Calculations on the Sb_{i}^{×} defect in Ga2AlP2Sb (P3m1, trigonal) (24-atom simulation cell) with DFT (PBEsol) yield a maximum host-atom displacement Δr_max of 1.578 Å.
Calculations on a neutral Cu interstitial in Mg3Cu2As2Te (P4/mmm) (32-atom cell) with DFT (PBEsol) yield a maximum host-atom displacement Δr_max of 0.704 Å.